According to DFT (r2SCAN), YBiO3 (Pnma, no. 62) has an rms displacement of O along the a axis at 298 K of 0.095 Å, a b-axis RMS displacement of O at 298 K of 0.100 Å and a u_rms of O along c at 298 K of 0.090 Å.

At the r2SCAN+U level, MgV4O10 (P-1, no. 2) shows an rms displacement of Mg along the a axis at 298 K of 0.094 Å, a b-axis RMS displacement of Mg at 298 K of 0.069 Å, a u_rms of Mg along c at 298 K of 0.082 Å, an rms displacement of V along the a axis at 298 K of 0.071 Å, a b-axis RMS displacement of V at 298 K of 0.070 Å and a u_rms of V along c at 298 K of 0.065 Å.

According to DFT (r2SCAN), PrFeGe3 (I4mm, no. 107) has a u_rms of Pr along c at 298 K of 0.084 Å, an rms displacement of Pr perpendicular to c at 298 K of 0.085 Å, a u_rms of Fe along c at 298 K of 0.073 Å, an rms displacement of Fe perpendicular to c at 298 K of 0.070 Å, a u_rms of Ge along c at 298 K of 0.085 Å and an rms displacement of Ge perpendicular to c at 298 K of 0.093 Å.

According to DFT (r2SCAN), Ba2Sc2O5 (Ima2) has an rms displacement of O along the a axis at 298 K of 0.091 Å, a b-axis RMS displacement of O at 298 K of 0.094 Å and a u_rms of O along c at 298 K of 0.098 Å.

At the DFT (r2SCAN) level, bertrandite Be4Si2O7(OH)2 shows an rms displacement of Si along the a axis at 298 K of 0.061 Å, a b-axis RMS displacement of Si at 298 K of 0.059 Å, a u_rms of Si along c at 298 K of 0.056 Å, an rms displacement of O along the a axis at 298 K of 0.076 Å, a b-axis RMS displacement of O at 298 K of 0.077 Å and a u_rms of O along c at 298 K of 0.076 Å.

According to DFT (r2SCAN), Mg2ZrO4 (C2/m, no. 12) has an rms displacement of Mg along the a axis at 298 K of 0.071 Å, a b-axis RMS displacement of Mg at 298 K of 0.071 Å, a u_rms of Mg along c at 298 K of 0.076 Å, an rms displacement of Zr along the a axis at 298 K of 0.077 Å, a b-axis RMS displacement of Zr at 298 K of 0.061 Å and a u_rms of Zr along c at 298 K of 0.067 Å.

At the DFT (r2SCAN) level, Ca5Al2P6 (Pbam, no. 55) shows an rms displacement of Ca along the a axis at 298 K of 0.090 Å, a b-axis RMS displacement of Ca at 298 K of 0.093 Å, a u_rms of Ca along c at 298 K of 0.096 Å, an rms displacement of Al along the a axis at 298 K of 0.088 Å, a b-axis RMS displacement of Al at 298 K of 0.089 Å and a u_rms of Al along c at 298 K of 0.081 Å.

According to DFT (r2SCAN), Sr2V2O7 (P-1, no. 2) has an rms displacement of Sr along the a axis at 298 K of 0.088 Å, a b-axis RMS displacement of Sr at 298 K of 0.102 Å, a u_rms of Sr along c at 298 K of 0.094 Å, an rms displacement of V along the a axis at 298 K of 0.077 Å, a b-axis RMS displacement of V at 298 K of 0.080 Å and a u_rms of V along c at 298 K of 0.078 Å.

At the r2SCAN+U level, double perovskite Mn2CrSbO6 shows an rms displacement of Sb along the a axis at 298 K of 0.053 Å, a b-axis RMS displacement of Sb at 298 K of 0.052 Å, a u_rms of Sb along c at 298 K of 0.053 Å, an rms displacement of O along the a axis at 298 K of 0.079 Å, a b-axis RMS displacement of O at 298 K of 0.080 Å and a u_rms of O along c at 298 K of 0.083 Å.

According to r2SCAN+U, Ni(VO)2(PO4)2 (P21/c, no. 14) has an rms displacement of P along the a axis at 298 K of 0.057 Å, a b-axis RMS displacement of P at 298 K of 0.059 Å, a u_rms of P along c at 298 K of 0.067 Å, an rms displacement of O along the a axis at 298 K of 0.087 Å, a b-axis RMS displacement of O at 298 K of 0.081 Å and a u_rms of O along c at 298 K of 0.089 Å.

According to r2SCAN+rVV10, AuSbTe (C2/c, no. 15) has an rms displacement of Au along the a axis at 298 K of 0.110 Å, a b-axis RMS displacement of Au at 298 K of 0.119 Å, a u_rms of Au along c at 298 K of 0.102 Å, an rms displacement of Sb along the a axis at 298 K of 0.109 Å, a b-axis RMS displacement of Sb at 298 K of 0.108 Å and a u_rms of Sb along c at 298 K of 0.103 Å.

According to DFT (r2SCAN), Li3Ca2USe6 (C2/m, no. 12) has an rms displacement of Li along the a axis at 298 K of 0.214 Å, a b-axis RMS displacement of Li at 298 K of 0.215 Å, a u_rms of Li along c at 298 K of 0.189 Å, an rms displacement of Ca along the a axis at 298 K of 0.100 Å, a b-axis RMS displacement of Ca at 298 K of 0.100 Å and a u_rms of Ca along c at 298 K of 0.125 Å.

According to DFT (r2SCAN), KSrAsO4·8H2O (I41md, no. 109) has a u_rms of As along c at 298 K of 0.101 Å, an rms displacement of As perpendicular to c at 298 K of 0.093 Å, a u_rms of O along c at 298 K of 0.152 Å and an rms displacement of O perpendicular to c at 298 K of 0.133 Å.

According to DFT (r2SCAN), Ba2In2O5 (Pmm2, no. 25) has an rms displacement of Ba along the a axis at 298 K of 0.084 Å, a b-axis RMS displacement of Ba at 298 K of 0.078 Å, a u_rms of Ba along c at 298 K of 0.097 Å, an rms displacement of In along the a axis at 298 K of 0.070 Å, a b-axis RMS displacement of In at 298 K of 0.090 Å and a u_rms of In along c at 298 K of 0.085 Å.

According to DFT (r2SCAN), AgMg2AlS4 (I-42m, no. 121) has a u_rms of Ag along c at 298 K of 0.172 Å, an rms displacement of Ag perpendicular to c at 298 K of 0.149 Å, a u_rms of Mg along c at 298 K of 0.117 Å, an rms displacement of Mg perpendicular to c at 298 K of 0.112 Å, a u_rms of Al along c at 298 K of 0.096 Å and an rms displacement of Al perpendicular to c at 298 K of 0.099 Å.

According to DFT (r2SCAN), orthorhombic AgGaS2 has an rms displacement of Ag along the a axis at 298 K of 0.174 Å, a b-axis RMS displacement of Ag at 298 K of 0.166 Å, a u_rms of Ag along c at 298 K of 0.154 Å, an rms displacement of Ga along the a axis at 298 K of 0.105 Å, a b-axis RMS displacement of Ga at 298 K of 0.104 Å and a u_rms of Ga along c at 298 K of 0.103 Å.